Simulation summary

## cyclo[C(O)CCHCHCHCCHCH](ads) → CHCHCCHCHCHCCO(ads) on Rh(100)
harmonic transition-state theory on RPBE//rev-vdW-DF2 results
log10 of the forward rate constant in s⁻¹ (200 °C): 6.6
log10 of the forward rate constant in s⁻¹ (300 °C): 7.8
log10 of the forward rate constant in s⁻¹ (400 °C): 8.7
log10 of the backward rate constant in s⁻¹ (300 °C): -4.3

## CHOH* → HCO* + H* step on Al-terminated D0₂₃-ZrAl<sub>3</sub>(110)
harmonic transition-state theory on RPBE//rev-vdW-DF2 results
log10 of the forward rate constant in s⁻¹ (200 °C): 3.5
log10 of the forward rate constant in s⁻¹ (300 °C): 4.9
log10 of the forward rate constant in s⁻¹ (400 °C): 6.0
log10 of the backward rate constant in s⁻¹ (300 °C, per site at unit coverages): 1.3

## C–SiI<sub>2</sub> bond scission in cyclo[CH(SiI<sub>2</sub>)CHCHCHCH]* giving (Cp)* + SiI<sub>2</sub>* on Sc/Si-terminated ScSi(010) (lattice axes c < a < b)
harmonic transition-state theory on r²SCAN+rVV10//rev-vdW-DF2 results
remark: the same calculation in rev-vdW-DF2 missed its lab check on barriers; a reactant or product has no intact minimum; further bonds break past the saddle
log10 of the forward rate constant in s⁻¹ (200 °C): 7.5
log10 of the forward rate constant in s⁻¹ (300 °C): 8.5
log10 of the forward rate constant in s⁻¹ (400 °C): 9.2

## elementary step H<sub>2</sub>* → 2 H* on the Si-terminated (112) surface of tetragonal MoSi<sub>2</sub> bearing 8.1 preadsorbed Cl per nm², 1.24 nm² cell
harmonic transition-state theory on RPBE//rev-vdW-DF2 results
remark: the surface itself rearranges; the layer rearranges into a lower form than its reference; the layer has a lower arrangement that the search missed; counts from the reactant's rearranged layer; may include a further rebuilding of the surface; DFT didn't follow the whole path
log10 of the forward rate constant in s⁻¹ (200 °C): -2.1
log10 of the forward rate constant in s⁻¹ (300 °C): 0.1
log10 of the forward rate constant in s⁻¹ (400 °C): 1.6

## reaction Ir(CH2CHCHCH2)(Cp)* → Ir(CH2CHCHCH2)* + (Cp)* on Ir(211) precovered with 1.6 (Cp) per nm², 1.82 nm² cell
harmonic transition-state theory on optB88-vdW//rev-vdW-DF2 results
remark: the same calculation in rev-vdW-DF2 missed its lab check on clean surfaces' barriers; the barrier may be too high, as the path starts above the reactants' lowest state; DFT didn't follow the whole path; may be too fast, as any rise to the separated fragments isn't counted
log10 of the forward rate constant in s⁻¹ (200 °C): -4.8
log10 of the forward rate constant in s⁻¹ (300 °C): -1.9
log10 of the forward rate constant in s⁻¹ (400 °C): 0.2
log10 of the reaction probability per collision from the gas (300 °C, if the layer doesn't block it): 0.0

## CH<sub>3</sub>CH(CH<sub>2</sub>)NC(CH<sub>3</sub>)NC(CH<sub>3</sub>)CH<sub>3</sub>(ads) → CH<sub>3</sub>C(CH<sub>3</sub>)NC(CH<sub>3</sub>)NCH(CH<sub>2</sub>)CH<sub>2</sub>(ads) + H(ads) on Al-terminated NiAl(100)
harmonic transition-state theory on r²SCAN+rVV10//rev-vdW-DF2 results
remark: the same calculation in rev-vdW-DF2 missed its lab check on barriers
log10 of the forward rate constant in s⁻¹ (200 °C): 1.8
log10 of the forward rate constant in s⁻¹ (300 °C): 3.7
log10 of the forward rate constant in s⁻¹ (400 °C): 5.0
log10 of the backward rate constant in s⁻¹ (300 °C, per site at unit coverages): -2.6

## the reaction Si2H6* → 2 SiH3* on Mo(110) precovered with 3.6 Br per nm², 1.12 nm² cell
harmonic transition-state theory on RPBE//rev-vdW-DF2 results
remark: an adsorbate has partly split; it may split as it lands; the barrier may be far too high, as the path may not begin at the reactant's lowest pose; only an estimate, as no saddle converged
log10 of the forward rate constant in s⁻¹ (200 °C): 8.2
log10 of the forward rate constant in s⁻¹ (300 °C): 9.0
log10 of the forward rate constant in s⁻¹ (400 °C): 9.6

## the reaction SiH2Cl2* → SiHCl2* + H* on Ni-terminated δ-Ni2Si(100) (axes b < a < c) precovered with 5.7 Cl per nm², 1.05 nm² cell
harmonic transition-state theory on rev-vdW-DF2 results
remark: this method missed its lab check on clean surfaces' barriers; the layer rearranges into a higher form than its reference, and a lower one may exist
log10 of the forward rate constant in s⁻¹ (200 °C): 9.9
log10 of the forward rate constant in s⁻¹ (300 °C): 10.5
log10 of the forward rate constant in s⁻¹ (400 °C): 10.9
log10 of the backward rate constant in s⁻¹ (300 °C, per site at unit coverages): 8.4

## decomposition of chemisorbed or physisorbed CH<sub>3</sub>CH(CH<sub>3</sub>)NCHCNCH(CH<sub>3</sub>)CH<sub>3</sub> to surface-bound CH<sub>3</sub>CH(CH<sub>3</sub>)NCHCNC(CH<sub>3</sub>)CH<sub>3</sub> and H on Co/Si-terminated CoSi<sub>2</sub>(110)
harmonic transition-state theory on RPBE//rev-vdW-DF2 results
log10 of the forward rate constant in s⁻¹ (200 °C): 0.6
log10 of the forward rate constant in s⁻¹ (300 °C): 2.7
log10 of the forward rate constant in s⁻¹ (400 °C): 4.2
log10 of the backward rate constant in s⁻¹ (300 °C, per site at unit coverages): 8.0

## reaction H2* → 2 H* on Ni/Si-terminated NiSi(010) (axes b < a < c)
harmonic transition-state theory on r²SCAN+rVV10//rev-vdW-DF2 results
remark: the same calculation in rev-vdW-DF2 missed its lab check on barriers
log10 of the forward rate constant in s⁻¹ (200 °C): 10.0
log10 of the forward rate constant in s⁻¹ (300 °C): 10.5
log10 of the forward rate constant in s⁻¹ (400 °C): 10.8
log10 of the backward rate constant in s⁻¹ (300 °C, per site at unit coverages): 2.0
log10 of the reaction probability per collision from the gas (300 °C): -2.8

## reaction Cu(hfac)(cod)* → Cu(cyclo[CH2CH2CHCHCH2CHCHCH])(hfac)* + H* on Al-terminated θ-CuAl2(001) precovered with 15.9 Al per nm², 1.83 nm² cell, cod: 1,5-cyclooctadiene, hfac: hexafluoroacetylacetonate
harmonic transition-state theory on rev-vdW-DF2 results
remark: this method missed its lab check on clean surfaces' barriers; the surface itself rearranges; may be too fast, as any rise to the separated fragments isn't counted
log10 of the forward rate constant in s⁻¹ (200 °C): -1.9
log10 of the forward rate constant in s⁻¹ (300 °C): 0.8
log10 of the forward rate constant in s⁻¹ (400 °C): 2.7

## surface reaction SiH<sub>2</sub>Cl<sub>2</sub>* → SiH<sub>2</sub>Cl* + Cl* on silicon-terminated tetragonal WSi<sub>2</sub>(112) precovered with 4.0 N(CH<sub>3</sub>)<sub>2</sub>/nm², 1.24 nm² cell
harmonic transition-state theory on r²SCAN+rVV10//rev-vdW-DF2 results
remark: the same calculation in rev-vdW-DF2 missed its lab check on clean surfaces' barriers; the barrier may be too high, as the path starts above the reactants' lowest state
log10 of the forward rate constant in s⁻¹ (200 °C): 0.5
log10 of the forward rate constant in s⁻¹ (300 °C): 2.4
log10 of the forward rate constant in s⁻¹ (400 °C): 3.8
log10 of the backward rate constant in s⁻¹ (300 °C, per site at unit coverages): -3.6
log10 of the reaction probability per collision from the gas (300 °C, if the layer doesn't block it): -10.5

## the reaction Ru(Me-amd)2(CO)2* → Ru(Me-amd)2(CO)* + CO* on Ru(0001) precovered with 5.0 O per nm², 1.59 nm² cell, Me-amd: N,N'-dimethylacetamidinate
harmonic transition-state theory on optB88-vdW//rev-vdW-DF2 results
remark: the same calculation in rev-vdW-DF2 missed its lab check on clean surfaces' barriers; may be too fast, as any rise to the separated fragments isn't counted
log10 of the forward rate constant in s⁻¹ (200 °C): 8.4
log10 of the forward rate constant in s⁻¹ (300 °C): 9.2
log10 of the forward rate constant in s⁻¹ (400 °C): 9.8
log10 of the reaction probability per collision from the gas (300 °C, if the layer doesn't block it): 0.0

## elementary step AlH<sub>2</sub>(CH<sub>3</sub>)* → AlH(CH<sub>3</sub>)* + H* on the Al/Cu-terminated η2-CuAl(001) surface, with cell axes ordered b < c < a
harmonic transition-state theory on RPBE//rev-vdW-DF2 results
log10 of the forward rate constant in s⁻¹ (200 °C): 7.2
log10 of the forward rate constant in s⁻¹ (300 °C): 8.3
log10 of the forward rate constant in s⁻¹ (400 °C): 9.1
log10 of the backward rate constant in s⁻¹ (300 °C, per site at unit coverages): 8.8
log10 of the reaction probability per collision from the gas (300 °C): 0.0

## the reaction Hf(N(CH3)2)Cp(NH)* → Hf(N(CH3)2)CpN* + H* on Hf/N-terminated HfN(100)
harmonic transition-state theory on rev-vdW-DF2 results
remark: this method missed its lab check on barriers; the barrier may be too low, as DFT didn't follow the whole path
log10 of the forward rate constant in s⁻¹ (200 °C): -2.7
log10 of the forward rate constant in s⁻¹ (300 °C): 0.0
log10 of the forward rate constant in s⁻¹ (400 °C): 2.0
log10 of the backward rate constant in s⁻¹ (300 °C, per site at unit coverages): 2.3

## reaction Al(Me-amd)(C2H5)* → Al(Me-amd)* + C2H5* on Al-terminated Ni2Al3(10-11), Me-amd: N,N'-dimethylacetamidinate
harmonic transition-state theory on rev-vdW-DF2 results
remark: this method missed its lab check on barriers; the barrier may be far too high, as the top wasn't joined to the reactant; no saddle, as the path falls straight to the products
log10 of the forward rate constant in s⁻¹ (200 °C): -0.1
log10 of the forward rate constant in s⁻¹ (300 °C): 2.5
log10 of the forward rate constant in s⁻¹ (400 °C): 4.4
log10 of the backward rate constant in s⁻¹ (300 °C, per site at unit coverages): 4.0

## reaction H2O* + O* → 2 OH* on Ru/Si-terminated CsCl-type RuSi(110) precovered with 14.4 Si per nm², 0.97 nm² cell
harmonic transition-state theory on rev-vdW-DF2 results
remark: this method missed its lab check on clean surfaces' barriers; the surface itself rearranges
log10 of the forward rate constant in s⁻¹ (200 °C, per site at unit coverages): 6.5
log10 of the forward rate constant in s⁻¹ (300 °C, per site at unit coverages): 7.0
log10 of the forward rate constant in s⁻¹ (400 °C, per site at unit coverages): 7.3

## the reaction Co(acac)3* → Co(CH3C(O)CHC(CH2)O)(acac)2* + H* on Co/Si-terminated CoSi(100) precovered with 10.2 H per nm², 1.56 nm² cell, acac: acetylacetonate
harmonic transition-state theory on optB88-vdW//rev-vdW-DF2 results
remark: the same calculation in rev-vdW-DF2 missed its lab check on clean surfaces' barriers; may be too fast, as any rise to the separated fragments isn't counted
log10 of the forward rate constant in s⁻¹ (200 °C): -1.9
log10 of the forward rate constant in s⁻¹ (300 °C): 0.1
log10 of the forward rate constant in s⁻¹ (400 °C): 1.5
log10 of the reaction probability per collision from the gas (300 °C, if the layer doesn't block it): -11.3

## reaction Ti(N(CH3)2)3(Cp)* → Ti(CH3NCH2)(N(CH3)2)2(Cp)* + H* on Si-terminated C54-TiSi2(111) precovered with 8.8 Si per nm², 1.82 nm² cell
harmonic transition-state theory on optB88-vdW//rev-vdW-DF2 results
remark: the same calculation in rev-vdW-DF2 missed its lab check on clean surfaces' barriers; the barrier may be too high, as the path starts above the reactants' lowest state; the search may have missed a lower arrangement of the layer; may be too fast, as any rise to the separated fragments isn't counted
log10 of the forward rate constant in s⁻¹ (200 °C): 4.6
log10 of the forward rate constant in s⁻¹ (300 °C): 6.2
log10 of the forward rate constant in s⁻¹ (400 °C): 7.4
log10 of the reaction probability per collision from the gas (300 °C): -1.3

## reaction Sc(Me-amd)Cp2* → Sc(Me-amd)(Cp)* + (Cp)* on Al/Sc-terminated Al3Sc(111), Me-amd: N,N'-dimethylacetamidinate
harmonic transition-state theory on RPBE//rev-vdW-DF2 results
remark: no saddle, as the path falls straight to the products; the reactant is unbound in this method, so this means little
log10 of the forward rate constant in s⁻¹ (200 °C): -1.4
log10 of the forward rate constant in s⁻¹ (300 °C): 0.7
log10 of the forward rate constant in s⁻¹ (400 °C): 2.1

## reaction MoH2Cp2* + H* → MoHCp2* + H2* on Si-terminated Mo5Si3(110)
harmonic transition-state theory on optB88-vdW//rev-vdW-DF2 results
remark: the same calculation in rev-vdW-DF2 missed its lab check on barriers; a lower path, on which other bonds change too, may exist
log10 of the forward rate constant in s⁻¹ (200 °C, per site at unit coverages): -4.3
log10 of the forward rate constant in s⁻¹ (300 °C, per site at unit coverages): -1.2
log10 of the forward rate constant in s⁻¹ (400 °C, per site at unit coverages): 1.0
log10 of the backward rate constant in s⁻¹ (300 °C, per site at unit coverages): -2.5

## reaction MoH2Cp2* → MoH2(cyclo[CCHCHCHCH])(Cp)* + H* on Mo/N-terminated β-Mo2N(001)
harmonic transition-state theory on r²SCAN+rVV10//rev-vdW-DF2 results
remark: the same calculation in rev-vdW-DF2 missed its lab check on barriers; an adsorbate's ring lies on the surface, and has nearly left its metal; it probably has a faster way to split
log10 of the forward rate constant in s⁻¹ (200 °C): 8.2
log10 of the forward rate constant in s⁻¹ (300 °C): 9.0
log10 of the forward rate constant in s⁻¹ (400 °C): 9.5
log10 of the backward rate constant in s⁻¹ (300 °C, per site at unit coverages): 5.3